Simulation summary

HSE12s predicts that the point defect Al(Pt) in MoPtNi2 (Pnma, no. 62) (1 in 8) has an average DOS within approximately ±0.4 eV of the Fermi level of 0.514 states/eV per atom.
r2SCAN+rVV10+SOC predicts that MgZnPb6S6Se2 (Imm2) (remark: doubtful: it includes the strain energy of another functional's geometry) has an E_f of -0.67 eV/atom.
HSE06+D3 predicts that a free-standing 2D crystal of PoHgSe2 (C2/m, no. 12) (4 layers) has a calculated minimum vertical band gap of 1.211 eV and a directionally averaged hole effective mass (harmonic mean) of 0.502 m₀.
PBEsol+D3(BJ) gives Sn substituting for Ge in Cu2ZnGeTe4 (I-42m) (1 in 4) (remark: doubtful: it includes the strain energy of another functional's geometry) a substitutional energy of -0.23 eV.
r2SCAN predicts that the point defect v(Si)[0] in Sr3VSi2O8 (P-3m1, no. 164) (42-atom cell) has a mean radial displacement of the defect's first coordination shell (positive outward) of 0.280 Å and a greatest distance moved by any host atom of 0.763 Å.
vdW-DF2 gives As substituting for Se (site 1 of 2) in Hg4SSe3 (Pmn21) (1 in 12) (remark: doubtful) a net spin magnetic moment per cell of 0.495 μ_B and a max. atomic spin moment ms of 0.109 μ_B.
LDA+U+SOC gives Y2Pd6In (P-3m1, no. 164) a calculated electronic band gap of 0.00 eV.
PET-OMat-S (machine-learned potential) predicts that Sn substituting for Al (next to 6 Al and 6 Co) in Co2Al5 (P63/mmc) (1 in 20) has a substitutional energy of 1.87 eV.
WC gives a (001) film of TiGe (about 9 Å thick) an average DOS within approximately ±0.2 eV of the Fermi level of 0.489 states/eV per atom.
r2SCAN gives the (10-10) surface of IrCo5 (P-62m) (15.1 Å film) an average DOS within approximately ±0.2 eV of the Fermi level of 0.766 states/eV per atom, a degree of spin polarisation around EF of -65.17 % and a max. atomic spin moment ms of 2.159 μ_B.
r2SCAN gives the (101) surface of Ti2TaNi2Al5 (P4/mbm) (5.3 Å film) an average DOS within approximately ±0.2 eV of the Fermi level of 0.615 states/eV per atom.
r2SCAN gives a neutral Sr vacancy in SrIn5 (F-43m) (24-atom cell) (remark: doubtful) an average DOS within approximately ±0.4 eV of the Fermi level of 0.468 states/eV per atom.
r2SCAN+D3(BJ) gives a free-standing 2D crystal of VSnS4 (C2/m, no. 12) (1 layer) an average DOS within approximately ±0.2 eV of the Fermi level of 0.239 states/eV per atom, a degree of spin polarisation around EF of 80.65 % and a max. atomic spin moment ms of 1.147 μ_B.
r2SCAN predicts that CsIBrF (I4/mmm, no. 139) has an E_f of -1.60 eV/atom.
HSE06 predicts that a (001) thin film of BiAlO3 (about 10 Å thick (on the ordered crystal's own axes), with La for the outermost Bi) has an electron affinity of 2.00 eV.
HSE06 predicts that a (110) slab of NbRuNiAl (F-43m, no. 216) (6.4 Å film) has a calculated electronic band gap of 0.00 eV.
r2SCAN gives a (110) slab of TiMnRh2 (P4/mmm, no. 123) (6.5 Å film) an average DOS within approximately ±0.2 eV of the Fermi level of 0.614 states/eV per atom and a max. atomic spin moment ms of 4.089 μ_B.
r2SCAN+SOC predicts that the point defect V(Te)[0] in a sheet of NbMo2Se4Te2 (27-atom cell) has an electron work function of 5.31 eV.
r2SCAN predicts that CoPdNi6 (Cmmm) has an average DOS within approximately ±0.4 eV of the Fermi level of 1.034 states/eV per atom, a degree of spin polarisation around EF of -72.91 % and a max. atomic spin moment ms of 1.997 μ_B.
LDA gives SrNiS2O (Cmcm, no. 63) (remark: doubtful: it includes the strain energy of another functional's geometry) an E_f of -1.35 eV/atom.
r2SCAN gives the point defect Mg(Sc) in Sc4Os7Ge6 (Im-3m, no. 229) (1 in 8) a lattice parameter a of 8.132 Å, an average distance from the impurity site to the 12 nearest atoms of 2.849 Å and a per-atom volume change ΔV/V0 of -0.196 %.
PBEsol predicts that the point defect Fe(Ir)[0] in Fe3IrSi4 (R3, no. 146) (32-atom cell, from the pure elements) has an energy of formation of -0.04 eV.
MS-PBEl predicts that BaPdCl4 (Pbcn, no. 60) (remark: doubtful: it includes the strain energy of another functional's geometry) has an E_f of -1.54 eV/atom.
PBEsol gives the point defect Fe(Si) (next to 8 Mo and 2 Si) in Mo5Si3 (C2/c, no. 15) (1 in 12) an average DOS within approximately ±0.4 eV of the Fermi level of 0.673 states/eV per atom.